{"formula": "unsupported (001) nanosheet comprising 12 cationic layers of orthorhombic Pca21-ZrO2", "case": "c-axis polarization, 1×2 surface periodicity, positive face gaining and negative face losing 1 O²⁻ per 53 Å²", "xc": "LDA on r²SCAN+rVV10 geometries", "remark": "not checked against measurements; rough, as the bare film leaves this phase", "energy of the modified slab minus that of the bare slab, per pair of charges added to the faces [eV]": 2.760}
{"formula": "reaction Mo((CH3)3CN)(N(CH3)2)* → Mo(N(CH3)2)* + (CH3)3CN* on Si-terminated hexagonal MoSi2(10-11)", "xc": "r²SCAN+rVV10//rev-vdW-DF2", "remark": "the same calculation in rev-vdW-DF2 missed its lab check; the saddle has no imaginary mode on a rigid slab", "activation energy from the adsorbed reactant [eV]": 0.40}
{"formula": "tetragonal Re2Al", "sg": "I4/mmm", "case": "jump of one host Al atom into a neighboring Al vacancy, jump distance 2.98 Å, fractional displacement (-1, 0, 0)", "xc": "RPBE + a wind-force scattering model", "remark": "the same calculation in r2SCAN missed its lab check; the calculated sign isn't robust; its sign is often wrong in transition metals", "electron-wind coefficient K = Z*_wind ρ for current along the jump (negative for a push along the electron flow) [micro-ohm cm]": 18}
{"formula": "amorphous SiBCN with 8% H (modelled as Si28B24N54C8H10)", "case": "reaction Si-N + H2O → Si-OH + H-N of one molecule with one Si-N bond, at one 1.84 Å bond picked for a low transition state, with the attacked Si bonded to 4 N, and the leaving N to 3 Si at angles of 108° and 129° to the bond, with the molecule beside it, before it reacts", "xc": "r²SCAN+rVV10", "remark": "the glass is a bond-switching model", "leaving-group distance d(Si–N_lg) at the attacked Si [Å]": 1.87, "d(Si–O) between the attacked atom and the O from the molecule [Å]": 2.20, "internuclear distance r from the transferred H to the O of the attacking molecule [Å]": 0.97, "internuclear distance r from the migrating H to the leaving-group N [Å]": 2.96}
{"formula": "one Y atom on free-standing pristine monolayer 1T-SnS2", "case": "at the transition state for passing through", "xc": "r²SCAN+rVV10", "remark": "the spin state depends on the k-mesh; a lower path may be missing", "Hirshfeld atomic spin moment, Y [μ_B]": 0.01, "total spin magnetic moment [μ_B]": 1}
{"formula": "an isolated pair of neutral Nb and In atoms", "case": "lowest electronic state found, classical scattering by the repulsive part of the potential, by centre-of-mass energy", "xc": "scalar-relativistic r²SCAN", "remark": "not checked against measurements", "elastic momentum-transfer cross section Qm at 100 eV [Å²]": 5.25, "elastic momentum-transfer cross section Qm at 300 eV [Å²]": 3.27, "elastic momentum-transfer cross section Qm at 1000 eV [Å²]": 1.84, "elastic momentum-transfer cross section Qm at 3000 eV [Å²]": 0.995}
{"formula": "amorphous InGaZnO4 with a low mass density of 5.53 g cm⁻³", "case": "O atom (bonded to 2 In and 1 Ga; 2.39 Å from the defect) at an O vacancy (charge +2; the missing O was bonded to 1 In, 1 Ga and 1 Zn; nearest metals Ga at 2.0 Å, Zn at 2.1 Å, In at 2.3 Å, Ga at 2.6 Å and Ga at 3.3 Å)", "xc": "HSE06 on r²SCAN geometries", "remark": "such values missed their lab check; a learned potential made the glass; includes a lasting rearrangement of the glass", "NQCC C_Q for ¹⁷O [MHz]": 5.96}
{"formula": "polar o-Hf0.5Zr0.5O2 with 12.5% of the cations replaced by Te", "case": "all stresses relaxed to zero, one SQS model Hf14Zr14Te4O64, homogeneous (not domain-wall) switching with polar and spacer layers swapped", "xc": "r²SCAN+rVV10", "remark": "not checked against measurements; another path to the same state is lower", "ferroelectric switching energy barrier [meV per formula unit]": 116.1}
{"formula": "the gas-phase reaction [Ga(OtBu)]2 → 2 Ga(OtBu)", "xc": "ωB97M-V//PBE0-D3(BJ)", "remark": "not checked against measurements", "enthalpy change of dissociation at 298 K [kJ/mol]": 116.3, "Gibbs energy change on reaction at 298 K and 1 bar [kJ/mol]": 55, "Gibbs energy change on reaction at 500 K and 1 bar [kJ/mol]": 13, "Gibbs energy change on reaction at 700 K and 1 bar [kJ/mol]": -28}
{"formula": "amorphous Al2O3 capacitor with TiN(001) electrodes", "case": "Al atom (bonded to 3 O at 1.75 to 1.82 Å and 1 N at 1.89 Å; 2.1 Å into the amorphous Al2O3 from the electrode's outer plane) in a stack", "xc": "r2SCAN", "remark": "one small model of the interface; the stack has a lower, rebuilt form", "ground-state atoms-in-molecules (AIM) charge on Al [e]": 2.55, "number of extra electrons on the core-ionised atom in bands within approximately 1 eV of the Fermi level": 0.06}
{"formula": "bare NiSi(010), in the setting Pnma, whose b is the shortest axis", "case": "surface Si atom (bonded to 4 Ni and Si, and to C of the adsorbate; 0.2 Å above the adsorbate-free surface's top heavy atom) beside reacted ZnEt2 (split into C2H5Zn (on Ni and Si) and C2H5 (on Si)), coverage 0.44 per nm²", "xc": "r²SCAN ΔSCF on r²SCAN+rVV10 geometries", "remark": "its lab check passed, but had no case like this; the thin slab distorts; the surface is metastable, as it has a lower form; other products may be lower", "Si 2p3/2 XPS peak position on a Fermi-referenced binding-energy scale calibrated with one measured line [eV]": 99.17, "EB(Si 2p3/2) − EB(substrate Si 2p3/2) [eV]": -0.40, "initial-state contribution to the Si 2p3/2 core-level shift relative to the substrate peak [eV]": -0.49, "final-state contribution to the Si 2p3/2 core-level shift relative to the substrate peak [eV]": 0.09}
{"formula": "4H-SiC", "case": "substitutional cadmium impurity at the carbon site (Cd_C), 2b site, CN = 4 (Si), d_avg = 1.88 Å", "xc": "r²SCAN with HSE06 band edges", "remark": "an unsure finite-size correction; the host's gap may be too narrow", "transition level (4+/3+) above Ev [eV]": 0.54, "transition level (4+/3+) below Ec [eV]": 2.60, "triple donor level (3+/2+) above Ev [eV]": 1.09, "triple donor level (3+/2+) below Ec [eV]": 2.04}
{"formula": "Ir(111) (clean surface)", "case": "Cl atom (bonded to 3 Ir of the surface) of reacted SiHCl3 (split into Cl2Si (on Ir), H (on Ir) and Cl (on Ir)), coverage 0.98 × 10¹⁴ cm⁻²", "xc": "PBEsol ΔSCF on r²SCAN+rVV10 geometries", "remark": "not checked against measurements; other products may be lower", "ΔEB(Cl 2p3/2) relative to Si-bonded Cl in SiHCl3 gas with the surface's pre-adsorption work function added [eV]": -2.04}
{"formula": "elementary step CH3CHC* + O* → CH2CHC* + OH* on Co(0001)", "xc": "rev-vdW-DF2", "remark": "this method missed its lab check", "activation barrier with respect to the separately adsorbed reactants [eV]": 1.03}
{"formula": "one Cu atom filling a monovacancy 4.6 Å beneath the Pt(111) surface", "xc": "r²SCAN+rVV10 on rescaled rev-vdW-DF2 geometries", "remark": "the same calculation in rev-vdW-DF2 missed its lab check on pure metals", "substitution energy of Cu for Pt relative to bulk Cu and bulk Pt [eV]": -0.61}
{"formula": "Pt2Al3", "sg": "P-3m1", "case": "0.2 at.% excess Pt", "xc": "r²SCAN + transition-state theory with r²SCAN vibrations", "remark": "this method missed its lab check on diffusion in compounds; a lower path may exist", "Arrhenius activation energy of the basal-plane mass-transport diffusion coefficient of Pt (not the tracer coefficient) at 300 °C [eV]": 2.22, "common logarithm of the basal-plane net-transport diffusivity (not the tracer value) of platinum in cm²/s at 100 °C": -33.4, "common logarithm of the basal-plane net-transport diffusivity (not the tracer value) of platinum in cm²/s at 300 °C": -23.6, "common logarithm of the basal-plane net-transport diffusivity (not the tracer value) of platinum in cm²/s at 400 °C": -20.6, "D0 of Pt for net transport (not tracer), ⟂ c [cm²/s]": 9e-05, "activation volume of the non-tracer, net-transport diffusivity of Pt within the ab plane [atomic volumes]": 0.89}